Computed values

Task: estimate the AM05 result for MgAsF5 (Immm).
Answer: volume 13.2 Å³ per atom

Q: What does r²SCAN give for Zr$_{5}$Si$_{4}$ (R$\bar{3}$m) (+2.25% biaxial strain in the (0001) plane, other dimensions held)?
A: The mean distance to the nearest neighbour is 2.696 Å, the shortest distance from Si to its first shell of neighbours is 2.638 Å and the longest distance from Si to its first shell of neighbours is 2.806 Å.